Simulation summary

NiO (nickel monoxide), sheet, biaxial strain ε∥ = +1.5%; DFT-LDA; density of states within about 0.2 eV of the Fermi level 0.869 states/eV per atom; spin polarisation near the Fermi level -37.26 %; largest spin moment on one atom 0.759 μB; energy relative to the unstrained cell 6.559 meV/atom; mean in-plane stress, positive in tension 2.308 N/m